Simulation summary

* Ca2InPt4Sn3 (P-4m2): r2SCAN principal component of the electric field gradient at the calcium site 0.74 ×10²¹ V/m², η_Q(Ca) 0.23, magnitude of C_Q(Ca) 0.733 MHz, highest pure quadrupole resonance frequency of calcium 0.156 MHz, principal component of the electric field gradient at the indium site -4.10 ×10²¹ V/m², η_Q(In) 0.00